First-principles data

Ge3Si5 (Cm) was studied in GFN1-xTB (tight binding) (remark: doubtful), where its electron effective mass equals 0.29 mₑ.
In experiments on Ga2Te3 (α, cubic, F-43m), the electron mass is 0.39 m_e. digallium tritelluride (Ga2Te3) (Cc) was studied in DFT-PBE (remark: doubtful), where its electron effective mass equals 0.13 mₑ.
SnGeS2 (Pmc2_1) was studied in rev-vdW-DF2, where its electron effective mass equals 0.33 mₑ.
Within RPBE, Ga3AlN4 (Pm) is found to have an electron effective mass of 0.21 mₑ.
Within mBJ, InAl3O6 (R3) is found to have an electron effective mass of 0.42 mₑ.
NaLiH2S2 (Pccm) was studied in DFT-PBE, where its electron effective mass equals 0.44 mₑ.
Sr2ScTaO6 (Amm2) was studied in DFT-PBE, where its electron effective mass equals 0.47 mₑ.
Within revPBE, Li2VNbO6 (R3) (remark: doubtful) is found to have an electron effective mass of 2.65 mₑ.
Within mBJ, Hg2HfSe4 (I-4) is found to have an electron effective mass of 0.47 mₑ.
Within GLLB-SC, Cd2Zn2S3Se (P3m1) is found to have an electron effective mass of 0.16 mₑ.
Within SCAN, SnGe2O6 (C222) (on the lattice of SnSi2O6) is found to have an electron effective mass of 0.42 mₑ.
As measured, unstrained Sb2Se3 (Pnma) has an electron mass of 2.2 m_e. antimony(III) selenide (Sb2Se3) (Pnma) (-0.5% uniaxial strain along [001]) was studied in PBE+D3(BJ) (remark: doubtful: the k-points may have missed a band edge, or a crossing of bands), where its electron effective mass equals 0.18 mₑ.
Within DFT-PBE, A-type lanthanum(III) oxide (remark: doubtful) is found to have an electron effective mass of 1.34 mₑ.
SnSiO4 (I4_1/amd) was studied in DFT-PBEsol, where its electron effective mass equals 0.27 mₑ.
InGa2AlO6 (Cm) was studied in DFT (LDA), where its electron effective mass equals 0.22 mₑ.
scandium trifluoride (ScF3) (Pm-3m) was studied in DFT-PBE (remark: doubtful), where its electron effective mass equals 1.67 mₑ.